DFT results

- Au2Ba8Si (Cm, no. 8): r2SCAN Ba 5p electron count per atom (filled states) 6.0, barium 5p band centre (filled states only, Fermi level at zero) -14.54 eV, Au 5d electron count per atom (filled states) 9.8, gold 5d band centre (filled states only, Fermi level at zero) -4.58 eV, Si 3p electron count per atom (filled states) 4.3, silicon 3p band centre (filled states only, Fermi level at zero) -1.22 eV
- Cs3Fe2I8 (C2/m): r²SCAN+U+rVV10 Cs 5p electron count per atom (filled states) 6.0, cesium 5p band centre (filled states only, Fermi level at zero) -8.27 eV, Fe 3d electron count per atom (filled states) 6.1, iron 3d band centre (filled states only, Fermi level at zero) -5.36 eV, I 5p electron count per atom (filled states) 5.6, iodine 5p band centre (filled states only, Fermi level at zero) -2.08 eV
- Fe3HfZn9 (C2/m, no. 12): r2SCAN Hf 5d electron count per atom (filled states) 3.6, hafnium 5d band centre (filled states only, Fermi level at zero) -2.17 eV, Fe 3d electron count per atom (filled states) 6.9, iron 3d band centre (filled states only, Fermi level at zero) -2.59 eV, Zn 3d electron count per atom (filled states) 10, zinc 3d band centre (filled states only, Fermi level at zero) -7.56 eV
- Co5La12Sn (Immm, no. 71): r2SCAN Sn 5s electron count per atom (filled states) 1.4, tin 5s band centre (filled states only, Fermi level at zero) -7.24 eV, Sn 5p electron count per atom (filled states) 3.0, tin 5p band centre (filled states only, Fermi level at zero) -1.89 eV
- ZnAl10O16 (R3m): r2SCAN Zn 3d electron count per atom (filled states) 9.9, band center ε_3d − E_VBM of occupied Zn states -3.81 eV, Al 3p electron count per atom (filled states) 0.7, band center ε_3p − E_VBM of occupied Al states -4.00 eV, O 2p electron count per atom (filled states) 5.2, band center ε_2p − E_VBM of occupied O states -2.90 eV
- L12 Pt3Zn (Pm-3m, no. 221): r2SCAN Pt 5d electron count per atom (filled states) 9.0, platinum 5d band centre (filled states only, Fermi level at zero) -3.34 eV, Zn 3d electron count per atom (filled states) 10, zinc 3d band centre (filled states only, Fermi level at zero) -7.13 eV
- Ga9Pd4Sc11 (Cmmm, no. 65): r2SCAN Ga 4p electron count per atom (filled states) 2.5, gallium 4p band centre (filled states only, Fermi level at zero) -2.52 eV
- C11H12N2O3S (P-1, no. 2): r²SCAN+rVV10 C 2p electron count per atom (filled states) 2.6, band center ε_2p − E_VBM of occupied C states -5.79 eV, H 1s electron count per atom (filled states) 0.6, band center ε_1s − E_VBM of occupied H states -6.24 eV, O 2p electron count per atom (filled states) 4.3, band center ε_2p − E_VBM of occupied O states -4.66 eV
- La2Al3Ge (R-3m): r2SCAN Ge 4s electron count per atom (filled states) 1.3, germanium 4s band centre (filled states only, Fermi level at zero) -8.53 eV, Ge 4p electron count per atom (filled states) 2.8, germanium 4p band centre (filled states only, Fermi level at zero) -3.06 eV
- Fe4Ga4La3 (I-43m, no. 217): r2SCAN Ga 4s electron count per atom (filled states) 1.3, gallium 4s band centre (filled states only, Fermi level at zero) -6.36 eV, Ga 4p electron count per atom (filled states) 2.4, gallium 4p band centre (filled states only, Fermi level at zero) -1.98 eV
- Mn3Sb(PO4)4 (Cm): r²SCAN+U P 3p electron count per atom (filled states) 1.0, phosphorus 3p band centre (filled states only, Fermi level at zero) -6.81 eV, O 2p electron count per atom (filled states) 5.0, oxygen 2p band centre (filled states only, Fermi level at zero) -4.68 eV
- lutetium scandium oxide (LuScO3) (P6_3cm, no. 185): r2SCAN Lu 5d electron count per atom (filled states) 1.2, band center ε_5d − E_VBM of occupied Lu states -2.56 eV, Lu 4f electron count per atom (filled states) 14, band center ε_4f − E_VBM of occupied Lu states -1.61 eV, Sc 3d electron count per atom (filled states) 1.2, band center ε_3d − E_VBM of occupied Sc states -2.98 eV
- CsNbO8P2 (P2_1/c, no. 14): r2SCAN O 2p electron count per atom (filled states) 5.0, band center ε_2p − E_VBM of occupied O states -2.57 eV
- Zr4NiRu (I422): r2SCAN Zr 4d electron count per atom (filled states) 3.0, zirconium 4d band centre (filled states only, Fermi level at zero) -1.77 eV, Ni 3d electron count per atom (filled states) 8.8, nickel 3d band centre (filled states only, Fermi level at zero) -2.36 eV, Ru 4d electron count per atom (filled states) 7.4, ruthenium 4d band centre (filled states only, Fermi level at zero) -2.74 eV
- AuH3Rb (I4/mmm, no. 139): r2SCAN Rb 4p electron count per atom (filled states) 6.0, band center ε_4p − E_VBM of occupied Rb states -10.47 eV, Au 5d electron count per atom (filled states) 9.6, band center ε_5d − E_VBM of occupied Au states -3.30 eV, H 1s electron count per atom (filled states) 1.3, band center ε_1s − E_VBM of occupied H states -3.17 eV
- BiK2RbSe3 (P2_13, no. 198): r²SCAN+rVV10 Rb 4p electron count per atom (filled states) 6.0, band center ε_4p − E_VBM of occupied Rb states -10.37 eV, K 3p electron count per atom (filled states) 6.0, band center ε_3p − E_VBM of occupied K states -12.82 eV, Bi 6s electron count per atom (filled states) 1.8, band center ε_6s − E_VBM of occupied Bi states -9.99 eV